| Formula | Space group | Case | Theory | Remark | Result |
|---|---|---|---|---|---|
| Re₆Se₇I₄ | R3c | missing Re atom (VRe), 18b position, fractional coordinates 0.16, 0.02, 0.57, equilibrated with the material's decomposition products | r2SCAN+rVV10 with HSE06 band edges | further charges may be stable | formation energy with Fermi level at valence band top (charge +1) 2.89 eV; formation energy with Fermi level at valence band top (charge 0) 3.39 eV; formation energy with Fermi level at valence band top (charge -1) 4.51 eV; formation energy with Fermi level at valence band top (charge -2) 6.42 eV; formation energy with Fermi level at valence band top (charge -3) 8.85 eV |
| hexagonal La₂O₃ | - | Ge–vacancy complex (GeLa–VLa) | r²SCAN | the host may rearrange around Ge_La–v_La(0); Ge_La–v_La can rearrange into a lower defect | transition level above valence band (0/-2) 0.53 eV |